Task: estimate the PBEsol on HSE06 geometries result for a defect pair of Y incorporated on the Al sublattice and C incorporated on the O sublattice in alpha-Al2O3 (charge 0, spin 1, about C1 symmetry, nucleus: Al with 5 O at 1.85 to 2.03 Å and 1 C at 1.93 Å, 1.93 Å from the atom with the most spin).
Answer: quadrupole coupling eQVzz/h of ²⁷Al -11.7 MHz and net spin on the atom (in its Voronoi cell) 0.013 electrons

Q: What does r²SCAN on HSE06 geometries give for a defect pair of a vacant N site and Ca incorporated on the Al sublattice in 2H-AlN (charge -1, spin 1/2, about C1 symmetry, nucleus: Al with 3 N at 1.88 to 1.92 Å, with the most spin)?
A: The quadrupole coupling eQVzz/h of ²⁷Al is 4.16 MHz and the net spin on the atom (in its Voronoi cell) is 0.274 electrons.